Calculated properties

With Stillinger-Weber (force field), we obtain for a nanosheet of S₂W (+2% biaxial strain in its plane) an energy relative to the unstrained cell of 10.37 meV/atom and a mean in-plane stress, positive in tension of 2.831 N/m.
Calculations on GeN₈Si₅ (Cc) (-1% biaxial strain in the (001) plane) with GFN1-xTB (tight binding) yield a hole mass (harmonic mean over directions) of 2.447 m_e, an energy relative to the unstrained cell of 2.377 meV/atom and a mean in-plane stress, positive in tension of -3.314 GPa.
With PBE, we obtain for Cd₂HgS₃ (P3m1) (+1% biaxial strain in the (0001) plane) a lattice constant a of 4.255 Å, a lattice constant c of 10.22 Å, a density of 5.407 g/cm³, a mean distance to the nearest neighbour of 2.582 Å, a shortest distance from Cd to its first shell of neighbours of 2.575 Å and a longest distance from Cd to its first shell of neighbours of 2.586 Å.
With PET-OMat-S (machine-learned potential), we obtain for Ge₂Sb₂Te₅ (Cm) a volume of 32.3 Å³ per atom.
Calculations on As₄CoMn (P2/m) (+2% biaxial strain in the (001) plane) with LDA yield a density of states within about 0.2 eV of the Fermi level of 0.568 states/eV per atom, a spin polarisation near the Fermi level of -55.70 % and a largest spin moment on one atom of 0.644 μB.
With PBEsol+D3(BJ), we obtain for Au₄OS (P4̄3m) a calculated band gap of 1.30 eV.
Calculations on Cu₂GePbSe₄ (I4̄) with PET-OMat-S (machine-learned potential) yield a volume of 26.0 Å³ per atom.
Calculations on zinc-blende GaN (F-43m) with revPBE+D3 yield a calculated band gap of 1.57 eV. In the lab, GaN (F-43m) shows a band gap of 3.23 eV (zincblende, 298 K).